First-principles data

We ran r2SCAN molecular dynamics on a recoiling Hf atom in HfO2 (hafnium oxide) (monoclinic (baddeleyite), β = 99° with a < b < c, 7-coordinated by O, N = 192, T = 0 K, recoil direction d = [-0.6 -0.44 1], 25° from the direction to a bonded neighbour, 0.9 Å miss distance from the O atom 2.0 Å ahead, one trajectory, recoil energy 17.2 eV) (remark: may be off, as a trajectory didn't conserve energy well) and found that its excess potential energy over the defect-free crystal at t = 94.81 fs is 11.69 eV, its excess potential energy over the defect-free crystal at t = 139.81 fs is 10.75 eV, its excess potential energy over the defect-free crystal at t = 207.31 fs is 8.24 eV, its excess potential energy over the defect-free crystal at t = 308.55 fs is 9.35 eV and its excess potential energy over the defect-free crystal at t = 462.3 fs is 7.92 eV.
When cleavage on the (10-11) plane of AlN (aluminum nitride) [P63mc] (w-structure, cut plane between atomic layers spaced by 0.39 Å, Al termination on both sides) is calculated with DFT (r2SCAN), the decohesion energy without relaxation at a separation of 1.4 Å beyond the equilibrium interplanar spacing is 6.283 J/m2, the decohesion energy without relaxation at a separation of 1.9 Å beyond the equilibrium interplanar spacing is 7.690 J/m2, the decohesion energy without relaxation at a separation of 2.6 Å beyond the equilibrium interplanar spacing is 8.348 J/m2 and the decohesion energy without relaxation at a separation of 3.6 Å beyond the equilibrium interplanar spacing is 8.559 J/m2.
We ran PBE0-D3(BJ) on r2SCAN+rVV10 geometries on the reaction In-O + HCl → In-Cl + H-O of one molecule with one In-O bond in In2O3 with an amorphous structure (one site picked for a low TS, d(In–O) = 2.33 Å, CN(attacked In) = 6 O, CN(leaving O) = 4 In, ∠In–O–In = 105°, 120°, 134° to the bond) (remark: the same calculation in r2SCAN+rVV10 missed its lab check on reaction energies; a learned potential made the glass; other bonds change too; the search is unsure in glasses with a metal; the molecule falls apart with no barrier; includes a lasting rearrangement of the glass) and found that its ΔE_rxn (vs. free molecule + empty glass, negative = favourable) is -0.32 eV.
We ran G0W0@ωB97X-D3(BJ)//ωB97X-D3(BJ) on gaseous TiCl4(PH3) (name: tetrachloro(phosphine)titanium) (remark: not checked against measurements) and found that its ionization energy of occupied level 7, counted from the highest, degenerate levels grouped is 14.0 eV, its ionization energy of occupied level 8, counted from the highest, degenerate levels grouped is 15.2 eV, its ionization energy of occupied level 9, counted from the highest, degenerate levels grouped is 22.2 eV, its ionization energy of occupied level 10, counted from the highest, degenerate levels grouped is 24.6 eV and its ionization energy of occupied level 11, counted from the highest, degenerate levels grouped is 25.0 eV.
We ran hybrid DFT (HSE06) on (O2)_i in amorphous In–Ga–Zn–O (In:Ga:Zn = 3:1:1) (adjacent to a void, where the charge 0 state is a triplet O2 molecule with no metal bound to either O) (remark: a learned potential made the glass; not checked against measurements, and a related check on crystals missed; one site in one model; includes a lasting rearrangement of the glass) and found that its correlation energy U is -0.34 eV.
When the aqueous binding of C3H2O4²⁻ to [VO(H2O)5]²⁺ yielding [VO(C3H2O4)(H2O)3] + 2 H2O (ligand, in any protonation state: malonate) is calculated with PBE0-D3(BJ)/SMD//B3LYP-D4 with 12 explicit outer waters (remark: the same calculation in ωB97M-V/SMD missed its lab check; the method's mean absolute error on like measurements is 3.3 log units; a structure keeps a stray imaginary mode), the log K for binding at 25 °C is 11.8.
We ran PBEsol on rescaled r2SCAN geometries on a free-standing 2 nm diameter [110] nanowire of MoSi2 (molybdenum disilicide) [I4/mmm] (Mo36Si70 per period, 106 atoms in total) (remark: this method missed its lab check on elements' work functions) and found that its WF is 4.37 eV.
We ran rev-vdW-DF2 on Co(iPr-dad)2 adsorbed on Si-terminated CoSi2(111) precovered with 2.0 N(CH3)2 per nm² (1.49 nm² cell, iPr-dad: 1,4-diisopropyl-1,4-diazabutadiene) (remark: this method missed its lab check on clean surfaces) and found that its adsorption energy (negative values indicate binding) is -1.12 eV and its ΔE_ads relative to the clean surface (positive = weaker adsorption) is 0.38 eV.
We ran DFT (r2SCAN) on an O atom (bonded to 3 In and 1 Zn; 2.47 Å from the defect) at an O vacancy (charge +2; the missing O was bonded to 4 In; nearest metals In at 2.3 Å, In at 2.5 Å, In at 2.7 Å, In at 2.8 Å and Zn at 3.1 Å) in a-InZnO (In:Zn = 1:1) (remark: such values missed their lab check; a learned potential made the glass; includes a lasting rearrangement of the glass) and found that its electric quadrupole coupling constant C_Q of the O-17 nucleus is 2.65 MHz and its EFG tensor asymmetry is 0.29.
When Mg on Si's site at the Si core of the basal 90° Shockley partial in SiC (silicon carbide) [P63mc] (4H polytype, Burgers vector 1/3⟨1-100⟩, line along ⟨11-20⟩, glide plane (0001), core structure: glide set, with the double-period reconstruction, one defect per 12.3 Å of line) is calculated with HSE06 on r2SCAN geometries (remark: not checked against measurements), the ε(0/-1) − E_VBM in the bulk is 0.68 eV and the ε(-1/-2) − E_VBM in the bulk is 1.15 eV.
When the C_O-Y_Zr associate in ordered Hf0.5Zr0.5O2 [Pc] (polar orthorhombic phase, Hf and Zr in alternate (001) planes, charge +2, at a 4-fold site of O, C1 symmetry, local vibrational mode: the 2nd highest of 2, an asymmetric O-C-O stretch) is calculated with HSE06 at r2SCAN's lattice (remark: its lab check passed, but had no case like this), the harmonic wavenumber ν̃ is 1053 cm-1.
We ran PBEsol on r2SCAN+rVV10 geometries on a free-standing (-111) film of 6 cation layers cut from monoclinic (P21/c) HfO2 (with 2 H2O taken up on each face, doped with 2 Y for Hf and 1 O vacancy per 44 Å² cell, dopants in the second cation layer) (remark: the same calculation in r2SCAN+rVV10 missed its lab check) and found that its yttrium segregation energy with respect to the slab center (negative values favor segregation) is -0.189 eV per Y.